{"compound": "monoclinic Mn6Fe3Co2Ni", "space_group": "Cm", "system": "+1.5% (001) biaxial strain", "method": "r²SCAN+rVV10", "density of states within about 0.4 eV of the Fermi energy [states/eV per atom]": 1.300}
{"compound": "monoclinic Li2MgY3S6", "space_group": "C2/m", "system": "sheared by +0.75% between the [001] and [010] axes", "method": "r²SCAN", "density of states within about 0.4 eV of the Fermi energy [states/eV per atom]": 0.228, "energy relative to the unstrained structure [meV per atom]": 0.131, "shear stress component [GPa]": 0.279}
{"compound": "trigonal V2Pt2Se5Te3", "space_group": "P3m1", "method": "LDA", "density of states within about 0.4 eV of the Fermi energy [states/eV per atom]": 0.628, "DOS spin polarization near E_F [%]": 55.11, "largest local spin magnetic moment μ_spin [μB]": 1.419}
{"compound": "monoclinic Au7Ag2In2", "space_group": "C2/m", "method": "PBEsol", "density of states within about 0.4 eV of the Fermi energy [states/eV per atom]": 0.316}
{"compound": "trigonal WNbSeTe3", "space_group": "P3m1", "system": "sheared by +2.25% between the [1-100] and [11-20] axes", "method": "HSE06", "density of states within about 0.4 eV of the Fermi energy [states/eV per atom]": 0.357}
{"compound": "orthorhombic AsS", "space_group": "Cmc2_1", "system": "P = 4.5 GPa", "method": "OFR2", "density of states within about 0.4 eV of the Fermi energy [states/eV per atom]": 0.354}
{"compound": "tetragonal MoCrW", "space_group": "P-4m2", "method": "r²SCAN", "density of states within about 0.4 eV of the Fermi energy [states/eV per atom]": 1.140}
{"compound": "Zr2Re2STe7", "space_group": "P3m1", "method": "r²SCAN+rVV10", "density of states within about 0.4 eV of the Fermi energy [states/eV per atom]": 0.537}
{"compound": "tetragonal MnN", "space_group": "I4/mmm", "system": "-2% (100) biaxial strain", "method": "mBEEF", "density of states within about 0.4 eV of the Fermi energy [states/eV per atom]": 0.306, "largest local spin magnetic moment μ_spin [μB]": 3.367, "experiment": "unstrained MnN (θ, tetragonally distorted rocksalt, I4/mmm): ordered moment 3.3 μB (for Mn, 298 K, neutron powder diffraction)"}
{"compound": "YZr4O10", "space_group": "I4/m", "system": "+1.5% shear strain between [110] and [001]", "method": "r²SCAN", "density of states within about 0.4 eV of the Fermi energy [states/eV per atom]": 0.515, "energy relative to the unstrained structure [meV per atom]": 0.542, "shear stress component [GPa]": 1.005}
{"compound": "orthorhombic Zr4TiRuN6", "space_group": "Amm2", "method": "PBEsol", "density of states within about 0.4 eV of the Fermi energy [states/eV per atom]": 0.400}
{"compound": "orthorhombic TaNb2MoW12", "space_group": "Fmmm", "system": "P = 8 GPa", "method": "PBEsol", "density of states within about 0.4 eV of the Fermi energy [states/eV per atom]": 0.427}
{"compound": "tetragonal FePt6Cu", "space_group": "I4/mmm", "method": "BEEF-vdW", "density of states within about 0.4 eV of the Fermi energy [states/eV per atom]": 0.985, "largest local spin magnetic moment μ_spin [μB]": 3.121}
{"compound": "tetragonal Nb2CoIrPd8", "space_group": "P-4m2", "method": "r²SCAN", "remark": "doubtful", "density of states within about 0.4 eV of the Fermi energy [states/eV per atom]": 0.676, "DOS spin polarization near E_F [%]": -8.79}
{"compound": "orthorhombic Mg12Ag2AlGa", "space_group": "Cmmm", "system": "+1% (001) biaxial strain", "method": "PBEsol", "density of states within about 0.4 eV of the Fermi energy [states/eV per atom]": 0.383, "energy relative to the unstrained structure [meV per atom]": 0.409, "mean in-plane stress σ_∥ (positive = tensile) [GPa]": 0.274}
{"compound": "FeBi2PbO6", "space_group": "R3", "system": "R3 order with 42% unlike pairs", "method": "optPBE-vdW", "density of states within about 0.4 eV of the Fermi energy [states/eV per atom]": 0.274, "DOS spin polarization near E_F [%]": 13.32, "largest local spin magnetic moment μ_spin [μB]": 3.417}
{"compound": "trigonal TiV3S2Se4Te2", "space_group": "P3m1", "method": "SOGGA", "density of states within about 0.4 eV of the Fermi energy [states/eV per atom]": 0.666, "DOS spin polarization near E_F [%]": -14.99, "largest local spin magnetic moment μ_spin [μB]": 0.865}
{"compound": "NbW2AlC2", "space_group": "P63/mmc", "system": "on the lattice of ZrW2AlC2", "method": "LDA", "remark": "doubtful: the average over energy may be far from the value at the Fermi level itself, and can even change the other way", "density of states within about 0.4 eV of the Fermi energy [states/eV per atom]": 0.538}
{"compound": "orthorhombic BaNi2Zn3", "space_group": "Cmcm", "system": "sheared by +1.12% between the [001] and [010] axes", "method": "r²SCAN", "density of states within about 0.4 eV of the Fermi energy [states/eV per atom]": 0.549, "energy relative to the unstrained structure [meV per atom]": 0.322, "shear stress component [GPa]": 0.526}
{"compound": "Pt5Ni", "space_group": "P4/mmm", "system": "no spin", "method": "HSE06", "density of states within about 0.4 eV of the Fermi energy [states/eV per atom]": 1.118}
{"compound": "triclinic VTaS4", "space_group": "P-1", "method": "r²SCAN", "remark": "doubtful: the average over energy may be far from the value at the Fermi level itself, and can even change the other way", "density of states within about 0.4 eV of the Fermi energy [states/eV per atom]": 0.582}
{"compound": "orthorhombic Nb11W", "space_group": "Immm", "system": "P = 20 GPa", "method": "r²SCAN-L", "density of states within about 0.4 eV of the Fermi energy [states/eV per atom]": 1.227}
{"compound": "trigonal Sn5SiGe6", "space_group": "P3m1", "system": "(0001) plane strained biaxially by -3%, remaining dimensions unchanged", "method": "PBEsol", "density of states within about 0.4 eV of the Fermi energy [states/eV per atom]": 0.104, "energy relative to the unstrained structure [meV per atom]": 23.91, "mean in-plane stress σ_∥ (positive = tensile) [GPa]": -4.853}
{"compound": "Ti2Ir2CoCuAl2", "space_group": "P-4m2", "system": "spins parallel", "method": "HISS", "density of states within about 0.4 eV of the Fermi energy [states/eV per atom]": 0.369, "DOS spin polarization near E_F [%]": 31.32, "largest local spin magnetic moment μ_spin [μB]": 1.725}